{"compound": "ScAlN2", "space_group": "P4/mmm", "system": "(110) in-plane biaxial strain of +1%", "method": "PBEsol", "calculated VBM–CBM gap [eV]": 0.62}
{"compound": "Mg3SeTe2", "space_group": "P-3m1", "method": "MACE-MPA-0 (machine-learned potential)", "cell volume per atom [Å³ per atom]": 24.6}
{"compound": "dicesium trisulfide (Cs2S3)", "space_group": "Cmc21", "system": "(010) in-plane biaxial strain of +1%", "method": "r2SCAN+rVV10", "calculated direct band gap [eV]": 1.673}
{"compound": "MnCuPtGa", "space_group": "F-43m", "method": "PET-OMat-S (machine-learned potential)", "elastic stiffness c11 [GPa]": 132.4, "elastic stiffness c12 [GPa]": 149.4, "elastic stiffness c44 [GPa]": 74.29}